1. Ga vacancy plus 2 H near the interface of Al2SiO5 on GaN(0001), distance from interface 1 3.5 Å, within GaN, (0001) Ga-face in contact with Al2SiO5: r2SCAN meta-GGA (remark: one site in one model; the defect moves or rebonds away from this site; includes a wider rearrangement of the stack; an unsure charge correction; not checked against measurements) binding energy (positive if bound) relative to 2 separate atoms of interstitial H 5.1 Å into the GaN (Fermi level at the VBM of GaN) 2.73 eV
2. a Ga vacancy with added 2 H near the interface of Al2O3 on GaN(0001), 3.4 Å into the GaN from interface 1, the Ga face, (0001), of GaN against Al2O3: HSE06 hybrid DFT (remark: one site in one model; the defect moves or rebonds away from this site; includes a wider rearrangement of the stack; an unsure charge correction; not checked against measurements) binding energy (positive if bound) relative to 2 separate atoms of interstitial H 5.1 Å into the GaN (Fermi level at the VBM of GaN) 1.95 eV